| crystal | symmetry | functional | volume per atom [Å3/atom] |
|---|---|---|---|
| LuTaN2O | Ima2 | SevenNet-0 (machine-learned potential) | 12 |